Calculated properties

bare tetragonal SrTiO3(001), SrO-ended, etch step ClF3(g) → ClF2 (on 3 Sr) + F (on 2 Sr) (ClF3 breaking its Cl-F bond), 1.21 nm² cell / RPBE//r2SCAN+rVV10 (remark: not checked against measurements) / energy of reaction, separated reactants to product: -3.39 eV
Ti2CN (I41/amd), Hf migration by the vacancy mechanism, an ordered alloy, on Ti's site, paired with a vacancy of Ti / optB86b-vdW on r2SCAN geometries (remark: not checked against measurements) / binding energy of the solute–vacancy pair (positive values mean binding): 0.14 eV
OH-terminated α-cristobalite SiO$_{2}$(101) with 4.9 single Si-OH groups per nm², gain peak (mostly the antisymmetric C-H stretch of CH3 bonded to C) in the infrared difference spectrum (after less before, reacting groups only, field normal to the surface, 20 cm-1 line width) of the step O-H* + Hf(OiPr)4 → O-Hf(OiPr)3* + iPrOH, 1.6 nm² cell / r2SCAN+rVV10 (remark: not checked against measurements; the product may have lower forms) / IR intensity gain per cell, expressed as a single line of equal peak height: 52 km/mol
aqueous oxidation of the Si-Si bond of SiH(SiH$_{3}$)$_{2}$-SiH$_{3}$ (a silicon cluster model) by H$_{2}$O$_{2}$ with H$_{3}$O⁺, 3 further explicit waters, etchant at 1 mol/L, its parts already together, one-step oxidation / ωB97M-V/SMD//B3LYP-D4 (remark: this method missed its lab check) / log₁₀(k$_{TST}$/s⁻¹) per bond (25 °C, [preassociated etchant] = 1 M): -10.7
wet-etch step in which F⁻(aq) cleaves the Si-Si bond of Si(OH)$_{3}$-Si(SiH$_{3}$)(GeH$_{3}$)$_{2}$ (cluster model of SiGe), 3 further explicit waters, etchant at 1 mol/L, associative path / LC-ωPBE-D3(BJ)/SMD//B3LYP-D4 (remark: this method missed its lab check; the change with temperature is unreliable) / base-10 logarithm of the per-bond Eyring rate in s⁻¹ at 80 °C and an etchant concentration of 1 mol L⁻¹: 3.6
amorphous indium gallium oxide with an atomic In:Ga ratio of 1:5, O atom (bonded to 3 Ga; 2.86 Å from the defect) at an O vacancy (charge +2; the missing O was bonded to 3 Ga; nearest metals Ga at 1.8 Å, Ga at 1.9 Å, Ga at 3.3 Å, Ga at 3.5 Å and Ga at 3.6 Å) / r2SCAN meta-GGA (remark: such values missed their lab check; a learned potential made the glass; includes a lasting rearrangement of the glass) / oxygen-17 quadrupolar coupling C_Q: 5.86 MHz / quadrupolar asymmetry: 0.66
rearranged form of amorphous HfO2 with F, then modified (added HF: 5.0 per nm²), recoil ejection of H from the surface, kick along the outward normal to the H atom, which has 1 H-F bond to the surface and lies 2.36 Å below the highest atom, 1.19 nm² cell at 0 K, one trajectory after a recoil of 6.498 eV / r2SCAN molecular dynamics (remark: a learned potential made the glass) / elevation of H relative to its starting height at an elapsed time of 1.56 fs: 0.54 Å / elevation of H relative to its starting height at an elapsed time of 3.36 fs: 1.07 Å / elevation of H relative to its starting height at an elapsed time of 5.95 fs: 1.58 Å / elevation of H relative to its starting height at an elapsed time of 10.57 fs: 2.07 Å / elevation of H relative to its starting height at an elapsed time of 17.32 fs: 2.55 Å / elevation of H relative to its starting height at an elapsed time of 26.3 fs: 3.07 Å
hexagonal La$_{2}$O$_{3}$ (P$\bar{3}$m1), Zr–N complex (Zr$_{La}$–N$_{O}$), charge +1, spin 1/2, on the O site with 6 La at a mean 2.73 Å, about C1 symmetry, nucleus: La with 6 O at 2.36 to 2.81 Å and 1 N at 2.64 Å, 2.64 Å from the atom with the most spin / PBEsol on HSE06 geometries (remark: this charge is never the stable one) / Voronoi spin population of the atom: 0.040 electrons
(-201) surface of θ (C2/m) Al2O3, with water at a chemical potential of -1.0 eV from a free molecule's energy at 0 K, lowest termination found / r2SCAN+rVV10 (remark: this method missed its lab check) / E$_{s}$: 0.75 J/m2
amorphous indium zinc oxide with an atomic In:Zn ratio of 2:1, O atom (bonded to 3 In and 1 Zn; 3.15 Å from the defect) at an O vacancy (charge 0; the missing O was bonded to 3 In and 1 Zn; nearest metals In at 1.6 Å, In at 2.1 Å, In at 2.4 Å, Zn at 2.7 Å and In at 3.7 Å) / r2SCAN meta-GGA (remark: such values missed their lab check; a learned potential made the glass; it may ionize in a larger cell; the sign means little, as η is near 1) / oxygen-17 quadrupolar coupling C_Q: -2.39 MHz / quadrupolar asymmetry: 0.97
substitutional Mg on an In site near the amorphous HfO$_{2}$/amorphous In$_{3}$GaZn$_{2}$O$_{8}$ interface, 1.1 Å into the amorphous In3GaZn2O8 from interface 2, at a site bonded to 6 O / HSE06 hybrid DFT (remark: one site in one model) / total spin magnetisation in charge state -1: 0.00 Bohr magnetons / nearest-neighbor distance of the Mg atom, to O, charge state -1: 2.050 Å / IAO charge of the Mg atom, charge state -1: 1.64 e
unmodified aluminum (111), ordered monolayer of the sulfonic acid C18H38O3S (R-SO3H → RSO3* + ½ H2, R = octadecyl), 3.63 molecules per nm², 1 per cell / rev-vdW-DF2 (remark: not checked against measurements) / bare-surface work function Φ$_{0}$: 4.27 eV
CHNC adsorbed on the Co/Si-terminated CoSi$_{2}$(110) surface / RPBE//rev-vdW-DF2 (remark: the same calculation in rev-vdW-DF2 missed its lab check) / reaction energy to form it from the gases CH$_{4}$, NH$_{3}$ and H$_{2}$: 4.51 eV
antipolar orthorhombic (Pbca) ZrO2 with Y on 12.5% of the cation sites and compensating vacancies on 3.12% of the O sites, clamped to the polar phase's (001) plane at +2% biaxial strain, in its own lowest orientation, one quasi-random Zr28Y4O62 cell / HSE06 on r2SCAN+rVV10 geometries (remark: not checked against measurements; a more distorted form of the stress-free polar phase is lower) / highest occupied level relative to that of the polar Pca2_1 film, aligned at the anions: -0.08 eV / CBM position referenced to the CBM of the polar Pca21 film, using anion alignment: 0.25 eV
In-Ga-Zn oxide (amorphous, 3:1:1 metal atomic ratio), In atom (bonded to 5 O at 2.04 to 2.24 Å), defect-free, quenched sample 5 / r2SCAN with semicore states (remark: such values missed their lab check, which had only other elements; a learned potential made the glass) / ¹¹⁵In NMR quadrupolar coupling parameter C_Q: 184 MHz
zinc-blende BN, vacancy–C complex (Vac$_{B}$–C$_{N}$), charge -1, spin 1/2, about Cs symmetry, nucleus: N with 3 B at 1.50 to 1.52 Å, with the most spin, mean of 2 alike / HSE06 hybrid DFT / p contribution to the site's PAW-sphere spin magnetisation: 0.317 electrons